First-principles data

According to r2SCAN meta-GGA, an In atom (with a share of the trapped electrons; neighbours O at 2.12, 2.13, 2.14 and 2.34 Å; nearest metal In at 3.00 Å; 1.79 Å from the defect) at an O vacancy (charge 0; the missing O was bonded to 3 In; nearest metals In at 1.8 Å, In at 2.2 Å, In at 2.3 Å, In at 2.8 Å and Ga at 3.8 Å) in amorphous In-Ga oxide (In:Ga = 3:1) (remark: such values missed their lab check, which had only other elements; a learned potential made the glass) has a C_Q(¹¹⁵In) of 232 MHz and an electric field gradient asymmetry parameter of 0.66.
At the r²SCAN+rVV10//rev-vdW-DF2 level, the reaction Ta(N(CH3)2)5* + H* → Ta(N(CH3)2)4* + HN(CH3)2* on Al-terminated Al3Ta(110) (remark: this method puts whole depositions too far uphill) shows a reaction energy with each species adsorbed separately of -2.12 eV.
At the r²SCAN + a Boltzmann size-effect model level, AlB2-type scandium diboride ((10-11) top surface, current in that plane and perpendicular to [-12-10], single crystal with fully diffuse surfaces) (remark: not checked against measurements; its bulk resistivity comes from a calculation that missed its lab check) shows a 295 K resistivity of a 5 nm-thick film of 19.3 micro-ohm cm, a 295 K resistivity of a 10 nm-thick film of 14.3 micro-ohm cm and a 295 K resistivity of a 20 nm-thick film of 11.5 micro-ohm cm.
According to harmonic transition-state theory on rev-vdW-DF2, Si₃H₈_ad + I_ad → SiH₃SiH₂SiH₂_ad + HI_ad on TiSi(210) (Si-terminated, b < c < a) (remark: this method missed its lab check on barriers; an adsorbate has partly split) has a common logarithm of the rate constant of the forward reaction in s⁻¹ per site, at 200 °C and unit coverages of 1.1, a common logarithm of the rate constant of the forward reaction in s⁻¹ per site, at 300 °C and unit coverages of 3.2, a common logarithm of the rate constant of the forward reaction in s⁻¹ per site, at 400 °C and unit coverages of 4.7 and a log10 of the site-normalized backward rate constant in s⁻¹ at unit coverages, 300 °C of 10.1.
According to rev-vdW-DF2, SiClI* on tetragonal MoSi₂(110) (Mo/Si termination) (remark: some starts fell apart, so it may be short-lived) has a shortest bond from adsorbate Si to surface Si of 2.35 Å, a shortest Si–Mo bond length between adsorbate and surface of 2.50 Å, a shortest I–Mo bond length between adsorbate and surface of 2.90 Å, a chlorine–silicon bond length in the adsorbate of 2.10 Å and a silicon–iodine bond length in the adsorbate of 2.71 Å.
At the r²SCAN+rVV10 level, Cl on Se's site in free-standing monolayer 1T-ZrSe2 (remark: a shallow level, mostly set by the cell's size; depends on the cell's size; such values missed their lab check) shows a (+1/0) CTL above the VBM of 0.68 eV, a (+1/0) CTL below the CBM of 0.16 eV and a (+1/0) transition level referenced to vacuum of -5.31 eV.
At the r²SCAN+rVV10//rev-vdW-DF2 level, AlH(CH₃)₂Cl adsorbed on NiAl(110) exposing both Al and Ni atoms (remark: the same calculation in rev-vdW-DF2 missed its lab check; some starts fell apart, so it may be short-lived) shows a formation energy relative to Al(s), CH₄(g), HCl(g) and H₂(g) of -0.62 eV.
According to PBE0-D3(BJ), the gas-phase reaction SiMe2(NMe2)2 + HF → SiMeF(NMe2)2 + CH4 has a reaction enthalpy change, ΔH_rxn (298 K) of -156.1 kJ mol⁻¹ and an entropy change of the reaction at 298 K and 1 bar of 2 J/(mol K).